formula & symmetry & functional & E_form [eV/atom] \\
\hline
Rb2K4O3 & C2/m & r2SCAN & -1.12 \\
Al2W3O12 & Pbcn & HSE06 & -2.44 \\
CaZr(BO3)2 & R-3 & PBE & -2.93 \\
bismuth oxide iodide (BiOI) & Cmcm & r2SCAN+rVV10 & -1.08 \\